Compound & Symmetry & Case & Method & Result & lab value \\
\hline
TaHfN & P3m1, #156 & - & DFT-PBEsol & density ρ 14.71 g/cc; decomposition energy ΔE$_{d}$ (compound minus competing phases) 73 meV atom⁻¹; N(E$_{F}$) 0.21 per eV per atom & - \\
Cd$_{5}$Hg$_{3}$As$_{4}$Br$_{4}$ & Pmm2, #25 & - & r2SCAN+rVV10 & density ρ 6.15 g/cc; decomposition energy ΔE$_{d}$ (compound minus competing phases) 29 meV atom⁻¹; E$_{coh}$ 2.12 eV atom⁻¹ & - \\
AlNaTe$_{2}$ & I4/mcm, #140 & - & DFT-r2SCAN & density ρ 4.30 g/cc; decomposition energy ΔE$_{d}$ (compound minus competing phases) 12 meV atom⁻¹; E$_{coh}$ 3.13 eV atom⁻¹ & - \\
LaK$_{2}$SbS$_{4}$ & C2, #5 & non-spin-polarized & r2SCAN+rVV10 & density ρ 3.52 g/cc; E$_{coh}$ 4.12 eV atom⁻¹ & - \\
Sn17Ge2 & P1 & no spin & DFT-r2SCAN & density ρ 5.29 g/cc; E$_{coh}$ 3.15 eV atom⁻¹ & - \\
Mn2TaAl & Fm-3m & - & DFT-r2SCAN & density ρ 9.06 g/cc; N(E$_{F}$) 0.56 per eV per atom & - \\
Ta$_{3}$CN & R3m, #160 & - & DFT-PBEsol & density ρ 15.32 g/cc; decomposition energy ΔE$_{d}$ (compound minus competing phases) 103 meV atom⁻¹; N(E$_{F}$) 0.44 per eV per atom & - \\
Nb6SnAs & F4132 & - & r2SCAN+rVV10 & density ρ 8.84 g/cc; decomposition energy ΔE$_{d}$ (compound minus competing phases) 36 meV atom⁻¹; E$_{coh}$ 6.21 eV atom⁻¹; N(E$_{F}$) 0.85 per eV per atom & - \\
MoMg$_{3}$N$_{4}$ & P$\bar{4}$3m, #215 & - & DFT-r2SCAN & density ρ 3.64 g/cc; decomposition energy ΔE$_{d}$ (compound minus competing phases) 57 meV atom⁻¹; E$_{coh}$ 4.68 eV atom⁻¹ & - \\
NbCuO$_{3}$ & R3c, #161 & - & r2SCAN+U & density ρ 6.08 g/cc & - \\
Lu$_{3}$GeS$_{2}$ & C2/c, #15 & - & DFT-r2SCAN & density ρ 8.75 g/cc; decomposition energy ΔE$_{d}$ (compound minus competing phases) -13 meV atom⁻¹; E$_{coh}$ 5.60 eV atom⁻¹; N(E$_{F}$) 0.23 per eV per atom & - \\
BeMgSiO$_{4}$ & Pnma, #62 & - & DFT-r2SCAN & density ρ 3.05 g/cc; decomposition energy ΔE$_{d}$ (compound minus competing phases) 229 meV atom⁻¹; E$_{coh}$ 5.88 eV atom⁻¹ & - \\
La$_{3}$Sb$_{2}$S & P$\bar{3}$m1, #164 & - & r2SCAN+rVV10 & density ρ 6.07 g/cc; decomposition energy ΔE$_{d}$ (compound minus competing phases) 32 meV atom⁻¹; E$_{coh}$ 5.34 eV atom⁻¹; N(E$_{F}$) 0.35 per eV per atom & - \\
MoZnPb$_{2}$O$_{6}$ & R3, #146 & - & r2SCAN+U & density ρ 8.52 g/cc; decomposition energy ΔE$_{d}$ (compound minus competing phases) 77 meV atom⁻¹ & - \\
AlSiSe & R$\bar{3}$m, #166 & - & r2SCAN+D4 & density ρ 3.17 g/cc & - \\
Ta$_{13}$RhO$_{34}$ & P$\bar{1}$, #2 & - & r2SCAN+rVV10 & density ρ 8.84 g/cc; decomposition energy ΔE$_{d}$ (compound minus competing phases) 13 meV atom⁻¹; E$_{coh}$ 7.40 eV atom⁻¹ & - \\
Li2LuYFe2H12 & P-4m2 & - & DFT-r2SCAN & density ρ 4.41 g/cc; decomposition energy ΔE$_{d}$ (compound minus competing phases) 138 meV atom⁻¹; E$_{coh}$ 3.11 eV atom⁻¹ & - \\
AuCu$_{8}$Ag$_{3}$O$_{6}$ & P$\bar{1}$, #2 & - & r2SCAN+U & density ρ 7.17 g/cc; decomposition energy ΔE$_{d}$ (compound minus competing phases) 107 meV atom⁻¹ & - \\
Zr$_{6}$N$_{7}$ & R$\bar{3}$, #148 & - & DFT-r2SCAN & density ρ 6.47 g/cc; decomposition energy ΔE$_{d}$ (compound minus competing phases) 9 meV atom⁻¹; E$_{coh}$ 7.07 eV atom⁻¹; N(E$_{F}$) 0.24 per eV per atom & - \\
skutterudite Ge$_{3}$Ir$_{2}$Se$_{3}$ & - & - & r2SCAN+rVV10 & density ρ 8.82 g/cc; decomposition energy ΔE$_{d}$ (compound minus competing phases) -76 meV atom⁻¹; E$_{coh}$ 4.95 eV atom⁻¹ & IrGe1.5Se1.5 (alloy, skutterudite-type): density 8.89 g/cm³ (298 K, X-ray diffraction) \\
GaFe$_{2}$ & I4/mmm, #139 & - & DFT-r2SCAN & density ρ 8.09 g/cc; decomposition energy ΔE$_{d}$ (compound minus competing phases) 21 meV atom⁻¹; E$_{coh}$ 4.16 eV atom⁻¹; N(E$_{F}$) 0.30 per eV per atom & - \\
V$_{2}$Al$_{4}$O$_{11}$ & P321, #150 & - & r2SCAN+D4 & density ρ 3.47 g/cc; decomposition energy ΔE$_{d}$ (compound minus competing phases) 99 meV atom⁻¹ & - \\
Sn$_{4}$BiPTe$_{4}$ & I4, #79 & - & DFT-r2SCAN & density ρ 6.50 g/cc; E$_{coh}$ 2.96 eV atom⁻¹ & - \\
HfPb$_{2}$GeO$_{6}$ & R3m, #160 & - & DFT-r2SCAN & density ρ 10.02 g/cc; E$_{coh}$ 5.45 eV atom⁻¹ & - \\
GePS & Pnna, #52 & - & DFT-r2SCAN & density ρ 3.18 g/cc; decomposition energy ΔE$_{d}$ (compound minus competing phases) -20 meV atom⁻¹; E$_{coh}$ 3.64 eV atom⁻¹ & - \\
CsCl-type PtHf & - & - & DFT-r2SCAN & density ρ 17.07 g/cc; decomposition energy ΔE$_{d}$ (compound minus competing phases) 211 meV atom⁻¹; N(E$_{F}$) 0.70 per eV per atom & - \\
rock-salt InSe & Fm-3m & - & DFT-r2SCAN & density ρ 6.39 g/cc; decomposition energy ΔE$_{d}$ (compound minus competing phases) 134 meV atom⁻¹; E$_{coh}$ 3.01 eV atom⁻¹; N(E$_{F}$) 0.51 per eV per atom & InSe (phase not stated): density 5.55 g/cm³ \\
Cu2ZnI4 & Cmcm & - & r2SCAN+rVV10 & density ρ 5.38 g/cc; E$_{coh}$ 2.62 eV atom⁻¹ & - \\
chalcopyrite CuBS$_{2}$ & - & - & DFT-r2SCAN & density ρ 4.09 g/cc; decomposition energy ΔE$_{d}$ (compound minus competing phases) -16 meV atom⁻¹; E$_{coh}$ 4.44 eV atom⁻¹ & - \\
Na4CaPd & Cmcm & - & DFT-r2SCAN & density ρ 2.01 g/cc; decomposition energy ΔE$_{d}$ (compound minus competing phases) 22 meV atom⁻¹; E$_{coh}$ 1.95 eV atom⁻¹; N(E$_{F}$) 0.40 per eV per atom & - \\
Au$_{5}$PtV$_{4}$N$_{2}$ & P$\bar{6}$m2, #187 & - & DFT-r2SCAN & density ρ 14.13 g/cc; decomposition energy ΔE$_{d}$ (compound minus competing phases) 36 meV atom⁻¹; E$_{coh}$ 4.83 eV atom⁻¹; N(E$_{F}$) 0.45 per eV per atom & - \\
ScCoTe & F$\bar{4}$3m, #216 & - & DFT-r2SCAN & density ρ 7.05 g/cc; decomposition energy ΔE$_{d}$ (compound minus competing phases) 148 meV atom⁻¹; E$_{coh}$ 4.45 eV atom⁻¹ & - \\